- MnO₆PdPt (space group P312): HSE06 calculated bandgap energy 2.25 eV
- Zn2Ta3NbN8 (space group R-3m): QSGW calculated bandgap energy 0.97 eV
- As₂Ge₂KNa (space group P3m1): HSE06 calculated bandgap energy 0.97 eV
- In4GaB3Sb8 (space group P3m1): HSE06 calculated bandgap energy 0.00 eV
- orthorhombic BFe₃ (space group Pnma): SCAN+rVV10 calculated bandgap energy 0.00 eV
- Ag₃Au₄In₂ (space group C2/m): HSEsol calculated bandgap energy 0.00 eV
- PbRuSiY (space group P2₁/m): HSE06 calculated bandgap energy 0.00 eV
- CoSb₂Y (space group P4/nmm): r2SCAN calculated bandgap energy 0.00 eV
- Se₂Y₃ (space group R-3c): HSEsol calculated bandgap energy 0.00 eV
- SnGeO4 (space group C2/m): r2SCAN+D3(BJ) calculated bandgap energy 3.00 eV
- As₂HfNi₂ (space group P-3m1): PBEsol+DMFT calculated bandgap energy 0.00 eV
- KP₂RbZn₂ (space group P-3m1), (11-20) face, d_slab = 10.1 Å: PBEsol+D3 calculated bandgap energy 1.19 eV